Computed values

| compound | system | method | remark | energy change per unit area [meV/Å²] |
|---|---|---|---|---|
| van der Waals heterostructure of monolayer GaSe on polar monolayer In2Te3 (α-In2Se3 structure) | 2×2 on √3×√3R30° cells, polar layer strained, change on switching the dipole from away from GaSe to toward it | rev-vdW-DF2 | not checked against measurements; sensitive to the choice of valence shells | 0.68 |